## Ti3InAl2 intermetallic (space group No. 123), (110) slab, 8.1 Å thick layer
HSE06 hybrid DFT results
remark: doubtful: it includes the strain energy of another functional's geometry
surface energy: 1.72 J/m2

## YZrCu2Ga2 intermetallic (space group No. 187), (11-20) slab, 6.4 Å thick layer
DFT (PBEsol) results
surface energy: 1.79 J/m2

## Sc2Te3 (scandium telluride) (space group No. 167), (0001) slab, 6.6 Å thick layer
HISS+SOC results
remark: doubtful: it includes the strain energy of another functional's geometry
surface energy: 0.71 J/m2

## NiAu4 (space group I4/m), (101) surface, 10.0 Å film
DFT (PBEsol) results
surface energy: 1.49 J/m2

## Lu2Zr2O7 (lutetium zirconium oxide) (space group No. 12), (110) slab, 5.4 Å thick layer
r2SCAN meta-GGA results
surface energy: 1.27 J/m2

## HfFePtAl intermetallic (space group No. 216), (110) slab, 4.4 Å thick layer
mBEEF results
remark: doubtful: it includes the strain energy of another functional's geometry
surface energy: 1.87 J/m2

## V2Al3 intermetallic (space group No. 213), (001) slab, 10.0 Å thick layer
DFT (PBEsol) results
surface energy: 1.83 J/m2

## Sc2Ru3In intermetallic (space group No. 65), (100) slab, 4.4 Å thick layer
DFT (PBEsol) results
surface energy: 1.94 J/m2

## Ce2Ni2Sn (space group Immm), (001) surface, 3.9 Å film
PET-OMat-S (machine-learned potential) results
surface energy: 0.77 J/m2

## TaPt2Ni intermetallic (space group No. 59), (100) slab, 6.6 Å thick layer
HSE06 hybrid DFT results
remark: doubtful: it includes the strain energy of another functional's geometry
surface energy: 2.18 J/m2

## PtNi2Sn4 intermetallic (space group No. 166), (10-11) slab, 10.7 Å thick layer
r2SCAN meta-GGA results
surface energy: 0.98 J/m2

## Np (space group No. 62), (001) slab, 8.3 Å thick layer
DFT (PBEsol) results
surface energy: 2.78 J/m2

## NiAl6 (space group R-3), (11-20) surface, 11.0 Å film
HSE06 hybrid DFT results
remark: doubtful: it includes the strain energy of another functional's geometry
surface energy: 0.98 J/m2

## Ta3TiC4 (tantalum titanium carbide) (space group No. 166), (11-20) slab, 4.7 Å thick layer
MACE-MPA-0 (machine-learned potential) results
surface energy: 3.06 J/m2

## Rb2LiAlH6 (space group Fm-3m), (110) surface, 11.3 Å film
HISS results
remark: doubtful: it includes the strain energy of another functional's geometry
surface energy: 0.35 J/m2

## HfTi2C (hafnium titanium carbide) (space group No. 65), (100) slab, 6.9 Å thick layer
BLYP results
remark: doubtful: it includes the strain energy of another functional's geometry
surface energy: 1.57 J/m2